Computed values

Within HSE06 hybrid DFT, a nearest-neighbor S_O–F_O pair in quartz (silica) (P3_221, no. 154) (μ_tot(q = 0) = 1 μB, μ_tot(q = -1) = 0 μB, q = -1 in a metastable atomic configuration) (remark: one charge is never the lowest (negative U)) is found to have a ΔQ (0/-1) of 7.93 amu^½ Å and a max. atomic displacement, 0/-1 of 0.61 angstrom. Interstitial Pt in Ta3N5 (Cmcm) was studied in DD-RSH-CAM (remark: a lower state may be missing; spin-orbit coupling matters here, and is left out; less sure for a partly filled d or f shell; this method missed its lab check), where its (0/+2) level relative to the valence band maximum equals 1.54 eV and its (0/+2) level's depth below the conduction band minimum equals 0.77 eV. interstitial O near the interface of amorphous Al2O3 on amorphous SiO2 (2.0 Å into the amorphous Al2O3 from interface 1, bonded to 1 Al + 1 O at charge +1, bonded to 3 Al at charge -2) was studied in r2SCAN meta-GGA (remark: one site in one model; one charge is only metastable; the glass itself may hold the carrier; includes a wider rearrangement of the stack; not converged with the cell's size; the same calculation in HSE06 missed its lab check), where its +1/0 trap level above the valence band edge of amorphous Al2O3 equals -0.23 eV. Within r2SCAN+rVV10 on rev-vdW-DF2 geometries, an ordered monolayer of the thiol C12H23F3S (R-SH → RS* + ½ H2, R = 12,12,12-trifluorododecyl) on bare NiAl(110) (3.46 molecules per nm², 2 per cell) (remark: this kind of calculation missed its lab check; such changes were mostly too negative) is found to have a ΔWF upon coating of 0.25 eV. Within RPBE, isolated W(ads) on biaxially strained Rh(111) (ε = −1.5%, compressive) (remark: the same calculation in r2SCAN+rVV10 missed its lab check on metal adatoms) is found to have an E_ads (vs. isolated atom, negative = bound) of -5.772 eV. Rh on C's site in Mo2C (Pbcn) (rich limits set by the pure elements or spontaneous vacancies, ignoring other compounds) was studied in RPBE on r2SCAN geometries (remark: not checked against measurements), where its dissolution energy of Rh from bulk Rh (Mo-rich) equals 4.19 eV and its dissolution energy of Rh from bulk Rh (C-rich) equals 4.74 eV. An In atom (bonded to 6 O at 2.06 to 2.37 Å) in amorphous In-Ga-Zn oxide (In:Ga:Zn = 10:1:1) (defect-free, quenched sample 5) was studied in LAK on r2SCAN geometries (remark: such values missed their lab check, which had only other elements; a learned potential made the glass), where its C_Q (e²qQ/h) of ¹¹⁵In equals 355 MHz. An O_i center in zirconium disilicide (Cmcm, no. 63) (most stable position, O coordination: 1 Si + 1 Zr) was studied in r2SCAN meta-GGA, where its q_Bader(O) equals -1.55 e and its volume of the O atom's Bader basin equals 10.5 Å3. A nearest-neighbor Va_Ga–In_Ga pair in beta-gallium oxide (C2/m, no. 12) (charge -1, spin 1, on the Ga site with 4 O at a mean 1.84 Å and the Ga site with 6 O at a mean 2.00 Å, about Cs symmetry, nucleus: O with 4 Ga at 1.87 to 2.09 Å, 2.74 Å from the atom with the most spin, mean of 2 alike) was studied in PBEsol on HSE06 geometries, where its ¹⁷O isotropic hyperfine coupling constant equals -1.09 MHz, its ¹⁷O dipolar hyperfine coupling T (A∥ = a_iso + 2T) equals -3.55 MHz, its CQ(¹⁷O) equals -2.04 MHz and its spin density integrated over the atom's Voronoi cell equals 0.041 electrons. Within optB86b-vdW on r2SCAN geometries, La diffusion via vacancies in ruthenium aluminide (Pm-3m, no. 221) (starting from La_Ru + V_Ru, lowest-energy pair with La moved to the Al site) (remark: not checked against measurements; the host rearranges differently round the pair and the lone vacancy) is found to have an Eb(solute–vacancy), with Eb > 0 for attraction of 0.83 eV. Within r2SCAN+rVV10 on rev-vdW-DF2 geometries, an ordered monolayer of the phosphonic acid C12H27O3P (R-PO(OH)2 → RPO3* + H2, R = dodecyl) on Al(111) (clean surface) (3.63 molecules/nm², 1 per cell) (remark: not checked against measurements; a thicker slab binds a little more weakly) is found to have a monolayer formation energy per molecule from the uncoated substrate and the vapor (negative values favorable) of -4.21 eV. A surface N atom (bonded to H and 2 Si, and to B of the adsorbate; 0.8 Å below the adsorbate-free surface's top heavy atom) beside intact adsorbed BCl3 on amorphous Si3N4 surface bearing 4.3 F nm⁻² and 4.3 NH nm⁻² (surface concentration Γ = 0.86 nm⁻²) was studied in r2SCAN on r2SCAN+rVV10 geometries (remark: one small patch, and a learned potential made the glass; the surface is metastable, as it has a lower form), where its ground-state QTAIM charge of N equals -2.01 e and its Bader charge of N with the core hole (hole charge included) equals -1.64 e. An O atom (in OH; bonded to H, and to Hf of the surface; accepting an H bond from O) of reacted H2O (split into OH (on Hf) and H (on O)) on pristine surface of amorphous HfO2 (surface concentration Γ = 0.84 nm⁻²) was studied in PBEsol ΔSCF on r2SCAN+rVV10 geometries (remark: not checked against measurements; one small patch, and a learned potential made the glass; other products may be lower), where its O 1s core-level shift with respect to O bound to 2 H atoms in gaseous H2O equals -3.08 eV. Within DD-r2SCAN, Li on Mg's site next to Na on Mg's site in MgO (Fm-3m) (in its lowest form at each charge) (remark: the supercell may bias an open shell's anisotropy; not checked against measurements) is found to have a minimum dE_f/dε over defect orientations for biaxial tensile strain in the (001) plane, q = -1, EF at the VBM of -111 meV/%, a maximum dE_f/dε over defect orientations for biaxial tensile strain in the (001) plane, q = -1, EF at the VBM of -86 meV/%, a dE_f/dε for uniaxial stress ∥ [110] (ε > 0 in tension, q = -1, EF = E_VBM, min. over orientations) of -67 meV/% and a formation energy change per unit tensile strain under [110] uniaxial stress, highest value over orientations, q = -1, EF at the valence band maximum of -22 meV/%. A surface Ge atom (bonded to H and 3 Ge; 0.7 Å below the adsorbate-free surface's top heavy atom) beside intact adsorbed SiHMe3 on bare Ge(100) p(2×2) surface with tilted dimers (surface concentration Γ = 0.78 nm⁻²) was studied in r2SCAN ΔSCF on r2SCAN+rVV10 geometries (remark: its lab check passed, but had no case like this; a 3p hole stands in for the 3d one), where its Ge 3d5/2 binding energy (referenced to the vacuum level of the adsorbate-free surface, calibrated to one measured line) equals 34.16 eV, its ΔEB(Ge 3d5/2) relative to the substrate line equals 0.36 eV, its Ge 3d5/2 CLS in the initial-state approximation, relative to the substrate peak equals 0.31 eV and its final-state (screening) contribution to the Ge 3d5/2 binding energy shift from the substrate line equals 0.05 eV. Within RPBE on rescaled r2SCAN geometries, a freestanding 1.12 nm (110) film of hafnium nitride (Fm-3m, no. 225) (7-monolayer film, J ∥ [1-10], 300 K) (remark: not checked against measurements) is found to have a G_ball/W (ΔEF = -0.2 eV) of 11.6 G₀/nm, a G_ball/W (ΔEF = -0.1 eV) of 11.8 G₀/nm, a G_ball/W (ΔEF = +0.1 eV) of 11.8 G₀/nm and a G_ball/W (ΔEF = +0.2 eV) of 11.4 G₀/nm. Within HSE06 hybrid DFT, a nearest-neighbor Si_As–Cu_Ga pair in gallium arsenide (most stable geometry for each charge state) (remark: the pair may not be bound) is found to have a hydrostatic strain-induced shift in formation energy for charge state q = -3 at ΔV/V = -1.5%, with EF at the valence band maximum of -9 meV and a ΔEf at -2% biaxial strain in the (001) plane, lowest-energy defect orientation, q = -3, EF = E_VBM of -271 meV. InAlP2 (P-4m2) with C on 12.5% of the Al sites (1.4×10²¹ cm⁻³) (ordered alloy, periodic array of neutral dopants, at the undoped r2SCAN lattice, site symmetry m, no spin-orbit coupling) was studied in r2SCAN meta-GGA (remark: not checked against measurements; another form is close in energy, and other methods may prefer it), where its undoped-host energy of the Γ–Z conduction valley 0.21 of the way from Γ toward Z, measured from the CBM equals 0.134 eV and its Ec(R) − E_CBM in the undoped host equals 0.267 eV. Pd on C(111) diamond fully capped with H (one per top C atom), single-adatom limit was studied in r2SCAN+rVV10 (remark: this method missed its lab check on barriers), where its minimum activation energy for surface diffusion by hopping equals 0.051 eV. Within LAK on r2SCAN geometries, a Ga atom (bonded to 4 O; 2.83 Å from the defect) at interstitial H (charge -1; as a hydroxyl; nearest metals Ga at 2.4 Å, In at 2.7 Å, In at 2.8 Å, Ga at 2.8 Å and In at 3.0 Å) in amorphous oxide of In and Ga in the atomic ratio 2:1 (remark: such values missed their lab check; a learned potential made the glass; it may ionize in a larger cell; metals trap two of the electrons, and in HSE06 such forms are almost never as stable as charge +1) is found to have a ⁷¹Ga NMR quadrupolar coupling parameter C_Q of 29.1 MHz. ZnSe (F-43m) with In on 6.25% of the Zn sites (1.4×10²¹ cm⁻³) (periodic array of neutral dopants, at the undoped r2SCAN lattice, no spin-orbit coupling) was studied in r2SCAN meta-GGA (remark: not checked against measurements; its carriers are neither clearly free nor bound), where its doping-induced shift of the lowest majority-spin CBM sublevel equals -0.298 eV, its spectral weight of the lowest sublevel of the split conduction band edge (majority spin) equals 86 %, its shift of the second-lowest majority-spin component of the split CBM relative to the undoped CBM equals 0.854 eV and its spectral weight of the second-lowest CBM-derived level (majority spin) equals 13 %. Within ωB97M-V/C-PCM//B3LYP-D4, the reaction of HF(aq) with the low-k SiOCH model cluster Si(OH)3-CH3 that cleaves the Si–C bond (4 further explicit waters, etchant at 1 mol/L, a second alternative to the lowest path found, dissociative path) (remark: this method missed its lab check; rough, as a constrained structure stands in for a saddle) is found to have a largest free energy barrier at 25 °C measured from the reactants or any preceding minimum of 187.9 kJ mol⁻¹. Within r2SCAN ΔSCF, a nearest-neighbor Ca_Al–C_Al pair in alpha-alumina (charge 0, atom: C with 3 O at 1.25 to 1.33 Å and 1 Ca at 2.99 Å, part of the defect) (remark: such values missed their lab check; less sure, as charge may have moved towards the hole) is found to have a C 1s BE shift referenced to the carbon-on-aluminum defect with charge +1 of -0.51 eV and a core-hole screening contribution to the C 1s binding-energy shift with respect to substitutional C_Al with charge +1 of 0.06 eV. Within r2SCAN meta-GGA, bulk InSb (F-43m) in which 3.12% of the indium sites are occupied by zinc (impurity density 4.5×10²⁰ cm⁻³) (periodically arranged neutral impurities, cell dimensions from r2SCAN+rVV10 for the undoped crystal, no spin-orbit interaction) (remark: the same calculation in HSE06 missed its lab check) is found to have an optical band gap widening of 0.403 eV, a hole optical effective mass of 0.378 m0 and an unscreened plasma energy ħω_p of 1.28 eV.